At the harmonic transition-state theory on r²SCAN+rVV10//rev-vdW-DF2 level, the reaction N2H4* → NH2NH* + H* on Mo(321) precovered with 6.3 Br per nm² (1.11 nm² cell) (remark: the same calculation in rev-vdW-DF2 missed its lab check on clean surfaces' barriers; the barrier may be too high, as the path starts above the reactants' lowest state) shows a log10 of the forward rate coefficient in s⁻¹ at 200 °C of 7.0, a log10 of the forward rate coefficient in s⁻¹ at 300 °C of 8.1, a log10 of the forward rate coefficient in s⁻¹ at 400 °C of 8.8 and a lg(k_rev/s⁻¹) at 300 °C, site-normalised, unit coverages of -0.9.

According to harmonic transition-state theory on rev-vdW-DF2, the reaction SiHCl3* → SiCl3* + H* on Si-terminated tetragonal WSi2(112) precovered with 14.5 F per nm² (1.24 nm² cell) (remark: this method missed its lab check on clean surfaces' barriers; the surface itself rearranges; the layer rearranges into a lower form than its reference; the layer has a lower arrangement that the search missed; counts from the reactant's rearranged layer; may include a further rebuilding of the surface; the barrier may be too low, as DFT didn't follow the whole path; may be too fast, as any rise to the separated fragments isn't counted) has a log10 of the forward rate coefficient in s⁻¹ at 200 °C of -4.9, a log10 of the forward rate coefficient in s⁻¹ at 300 °C of -1.8 and a log10 of the forward rate coefficient in s⁻¹ at 400 °C of 0.4.

At the harmonic transition-state theory on rev-vdW-DF2 level, the reaction CH3OH* → CH2OH* + H* on Al-terminated Ni2Al3(10-11) (remark: this method missed its lab check on barriers) shows a log10 of the forward rate coefficient in s⁻¹ at 200 °C of -1.0, a log10 of the forward rate coefficient in s⁻¹ at 300 °C of 1.2, a log10 of the forward rate coefficient in s⁻¹ at 400 °C of 2.7, a lg(k_rev/s⁻¹) at 300 °C, site-normalised, unit coverages of -3.4 and a log10 of the reactive uptake coefficient per gas-surface collision at T = 300 °C of -7.2.

At the harmonic transition-state theory on rev-vdW-DF2 level, (CH3)3CNH2* dissociation to CH3C(CH2)(CH3)NH2* and H* on the PhEt-covered Ru(0001) surface (1.3 PhEt/nm²) (1.59 nm² cell, PhEt: ethylbenzene) (remark: this method missed its lab check on clean surfaces' barriers; may be too fast, as any rise to the separated fragments isn't counted) shows a log10 of the forward rate coefficient in s⁻¹ at 200 °C of 6.5, a log10 of the forward rate coefficient in s⁻¹ at 300 °C of 7.5 and a log10 of the forward rate coefficient in s⁻¹ at 400 °C of 8.2.

According to harmonic transition-state theory on optB88-vdW//rev-vdW-DF2, Si3H8* → SiH3SiH2* + SiH3* on the Co/Si-terminated CoSi(100) surface with 0.6 iPr-dad nm⁻² preadsorbed (1.56 nm² cell, iPr-dad: 1,4-diisopropyl-1,4-diazabutadiene) (remark: the same calculation in rev-vdW-DF2 missed its lab check on clean surfaces' barriers; an adsorbate has partly split; an adsorbed state may be short-lived; it may split as it lands) has a log10 of the forward rate coefficient in s⁻¹ at 200 °C of 8.8, a log10 of the forward rate coefficient in s⁻¹ at 300 °C of 9.5 and a log10 of the forward rate coefficient in s⁻¹ at 400 °C of 10.0.

At the harmonic transition-state theory on r²SCAN+rVV10//rev-vdW-DF2 level, CH3OH* → CH3O* + H* on Ir(111) precovered with 7.8 CO/nm² (1.03 nm² cell) (remark: the same calculation in rev-vdW-DF2 missed its lab check on clean surfaces' barriers; the layer rearranges into a higher form than its reference, and a lower one may exist) shows a log10 of the forward rate coefficient in s⁻¹ at 200 °C of 5.6, a log10 of the forward rate coefficient in s⁻¹ at 300 °C of 6.8, a log10 of the forward rate coefficient in s⁻¹ at 400 °C of 7.7, a lg(k_rev/s⁻¹) at 300 °C, site-normalised, unit coverages of 7.8 and a log10 γ (reaction probability per gas-phase collision with the surface, no blocking by the layer, 300 °C) of -4.8.

According to harmonic transition-state theory on RPBE//rev-vdW-DF2, the reaction Mo(C6H6)2* → Mo(cyclo[CCHCHCHCHCH])(C6H6)* + H* on Si-terminated tetragonal MoSi2(112) precovered with 4.8 I per nm² (1.65 nm² cell) (remark: includes a transfer of charge that depends on the cell, and is probably overstated; the surface itself rearranges; the layer rearranges into a higher form than its reference, and a lower one may exist; only an estimate, as no saddle converged; may be too fast, as any rise to the separated fragments isn't counted) has a log10 of the forward rate coefficient in s⁻¹ at 200 °C of -21.8, a log10 of the forward rate coefficient in s⁻¹ at 300 °C of -15.9 and a log10 of the forward rate coefficient in s⁻¹ at 400 °C of -11.8.

According to harmonic transition-state theory on optB88-vdW//rev-vdW-DF2, the reaction SiOC(CH3)(CHC(CH3)(O))* → acac* + Si* on Rh(100) (acac: acetylacetonate) (remark: the same calculation in rev-vdW-DF2 missed its lab check on barriers; the barrier may be too low, as DFT didn't follow the whole path) has a log10 of the forward rate coefficient in s⁻¹ at 200 °C of 7.3, a log10 of the forward rate coefficient in s⁻¹ at 300 °C of 8.3, a log10 of the forward rate coefficient in s⁻¹ at 400 °C of 9.0 and a lg(k_rev/s⁻¹) at 300 °C, site-normalised, unit coverages of 7.0.

According to harmonic transition-state theory on rev-vdW-DF2, the surface reaction SiH2Cl(ads) → SiH2(ads) + Cl(ads) on ScSi(010) with mixed Sc/Si termination (c < a < b) (remark: this method missed its lab check on barriers) has a log10 of the forward rate coefficient in s⁻¹ at 200 °C of 12.4, a log10 of the forward rate coefficient in s⁻¹ at 300 °C of 12.4, a log10 of the forward rate coefficient in s⁻¹ at 400 °C of 12.4 and a lg(k_rev/s⁻¹) at 300 °C, site-normalised, unit coverages of 2.6.

According to harmonic transition-state theory on rev-vdW-DF2, the elementary step ZrCl4(ads) + SiCl3(ads) → ZrCl3(ads) + SiCl4(ads) on Si-terminated ZrSi2(021) (c < a < b axis setting) (remark: this method missed its lab check on barriers; close to its periodic image, so may depend on the cell's size; a lower path, on which other bonds change too, may exist; further bonds break past the saddle) has a log10 of the forward rate constant in site⁻¹ s⁻¹ at 200 °C and unit coverages of -4.1, a log10 of the forward rate constant in site⁻¹ s⁻¹ at 300 °C and unit coverages of -1.1, a log10 of the forward rate constant in site⁻¹ s⁻¹ at 400 °C and unit coverages of 0.9 and a lg(k_rev/s⁻¹) at 300 °C, site-normalised, unit coverages of 7.1.

According to harmonic transition-state theory on rev-vdW-DF2, the reaction SiICH3* → SiCH3* + I* on Si-terminated HfSi(210) (axes b < c < a) (remark: this method missed its lab check on barriers) has a log10 of the forward rate coefficient in s⁻¹ at 200 °C of 10.7, a log10 of the forward rate coefficient in s⁻¹ at 300 °C of 11.0, a log10 of the forward rate coefficient in s⁻¹ at 400 °C of 11.3 and a lg(k_rev/s⁻¹) at 300 °C, site-normalised, unit coverages of 11.7.

At the harmonic transition-state theory on r²SCAN+rVV10//rev-vdW-DF2 level, the reaction SiH3Br* → SiH3* + Br* on Si/Ti-terminated C54-TiSi2(131) (axes a < b < c) (remark: the same calculation in rev-vdW-DF2 missed its lab check on barriers; the saddle has no imaginary mode on a rigid slab; it probably has a faster way to split; the saddle is mainly another motion than the bond's breaking) shows a log10 of the forward rate coefficient in s⁻¹ at 200 °C of 6.8, a log10 of the forward rate coefficient in s⁻¹ at 300 °C of 7.9, a log10 of the forward rate coefficient in s⁻¹ at 400 °C of 8.6, a lg(k_rev/s⁻¹) at 300 °C, site-normalised, unit coverages of -3.1 and a log10 of the reactive uptake coefficient per gas-surface collision at T = 300 °C of 0.0.